Calculated properties

Compound	System	Theory	Remark	Result
Cl impurity at the fcc Cu Σ9[1-10](111)/(-1-15) asymmetric tilt grain boundary	1.00 nm² per solute atom	r²SCAN	not checked against measurements	solute segregation energy at the as-cleaved fracture surface, no redistribution to more stable sites, relative to a substitutional site in bulk Cu (negative means attraction to the surface) -3.14 eV
non-crystalline Al2O3 with 7.2 surface OH groups per square nanometer	reaction O-H* + Hf(MeCp)2Me(OMe) → O-Hf(MeCp)2(OMe)* + CH4 (Hf(MeCp)2Me(OMe) = methoxo(methyl)bis(methylcyclopentadienyl)hafnium), cell footprint 2.22 nm²	rev-vdW-DF2//r²SCAN+rVV10	r2SCAN+rVV10 missed its lab check on barriers; includes a rearrangement of the surface; one patch of a glass that a learned potential made; the slab has a lower form	activation barrier from the adsorbed state 0.62 eV
rutile cell of 8 TiO2 formula units in which 1 Al and 1 Ta occupy Ti sites	(101) film strained to lattice-match IrO2, minimum-energy configuration among those sampled, P1 space group, ideal rutile coordinate system	r²SCAN+rVV10	not checked against measurements; for one orientation of the dopants	length of lattice vector a 4.625 Å; lattice constant b 4.474 Å; c lattice parameter 2.965 Å; unit-cell volume per formula unit (V/Z) 30.68 Å^3; largest absolute difference between a cell angle and 90° 0.4 degrees
non-crystalline SiO2 with 4.1 surface OH groups per square nanometer	reaction O-[C5H15N2Si]* + Ru(EtCp)2 → O-Ru(EtCp)* + [C5H15N2Si]EtCp (Ru(EtCp)2 = bis(ethylcyclopentadienyl)ruthenium) at a full inhibitor layer of tris(dimethylamino)(methyl)silane (bound by SiMe(NMe2)3 + H* → SiC5H15N2* + C2H7N; 1.4 per nm²), less one molecule per cell,, cell footprint 1.45 nm²	HSE06-D3(BJ)//r²SCAN+rVV10	not checked against measurements; from a constrained structure, not a true saddle; one patch of a glass that a learned potential made; the slab has a lower form	saddle-point energy relative to the isolated reactants 4.29 eV; activation barrier from the adsorbed state 5.54 eV
dimerized Si0.5Ge0.5(100)-(2×1) with all dimer atoms singly capped by chlorine	etch step (*Ge)SiCl3 → *GeCl + SiCl2(g) (SiCl2 leaving; once the site has reacted with 2 HCl), before its 2.03 and 2.43 Å bonds break, the reacting Si has bonded neighbors Cl at 2.03, 2.03, 2.04 Å and Ge at 2.43 Å, simulation cell area 1.22 nm²	transition-state theory on r²SCAN+rVV10	this method missed its lab check on barriers; includes the strain of a crowded layer; one random arrangement of the alloy	lg(k/s⁻¹) for surmounting the energy barrier at 25 °C -19.2; lg(k/s⁻¹) for surmounting the energy barrier at 250 °C -5.1; lg(k/s⁻¹) for surmounting the energy barrier at 600 °C 2.5
a-InGaZnO (In:Ga:Zn = 1:1:2)	In atom (bonded to 5 O; 3.77 Å from the defect) at an O vacancy (charge +2; the missing O was bonded to 1 Ga and 2 Zn; nearest metals Zn at 1.9 Å, Zn at 2.1 Å, Ga at 2.6 Å, Ga at 3.1 Å and Zn at 3.2 Å)	r²SCAN	such values missed their lab check, which had only other elements; a learned potential made the glass	¹¹⁵In C_Q -219 MHz; EFG asymmetry parameter η 0.26
hydrogenated amorphous silicon carbonitride (a-SiCN:H, 21 at.% H, Si46N32C26H28 cell)	reaction Si-C + H2O → Si-OH + H-C of one molecule with one Si-C bond, at one 1.92 Å bond picked as typical, with the attacked Si bonded to 1 H, 1 N and 2 C, and the leaving C to 4 Si at angles of 97°, 111° and 119° to the bond	transition-state theory on r²SCAN+rVV10	not checked against measurements; the glass is a bond-switching model; this glass's gap and easiest reactions may be those of defects; may be several orders of magnitude too high; no tunnelling or back reaction	log10 rate coefficient (s⁻¹, molecule already at the bond, 25 °C) -13.1; log10 of the rate in s⁻¹, normalized per bond, at the equilibrium gas loading for 1 bar and 25 °C -13.2
AlN(10-10) with all Al on-top sites singly occupied by NH2 and all N on-top sites by H	band of the wag of NH2 bonded to Al (one mode per cell) at the reacting site after the step N-H* + Hf(NMe2)4 → N-Hf(NMe2)3* + HNMe2, cell covering 0.9 square nanometres	rev-vdW-DF2	not checked against measurements; the product may have lower forms; less sure, as it couples to atoms that were held	infrared band strength per cell for out-of-plane polarisation 1.0 km/mol